Simulation summary

Task: estimate the r2SCAN result for La3BeScS7 (lanthanum beryllium scandium sulfide) (#173).
Answer: rms displacement of S along c at 298 K 0.095 angstrom and r.m.s. amplitude of thermal vibration of S transverse to the c-axis at T = 298 K 0.093 angstrom

Task: estimate the r2SCAN result for Na4BiIn3S8 (sodium bismuth indium sulfide) (#166).
Answer: specific heat at constant volume at 298 K 0.415 J/g·K